Calculated properties

A15 V3Si [Pm-3n], +1% uniaxial strain along [110], other dimensions held / CHGNet 0.3.0 (machine-learned potential) / total energy per atom referenced to zero strain: 0.870 meV per atom / applied uniaxial stress (σ > 0 for tension): 2.380 GPa
monoclinic VNbO4 [P21/m], +6.75% shear strain between [001] and [100] / HSE06 / maximum site-projected spin moment: 1.729 μB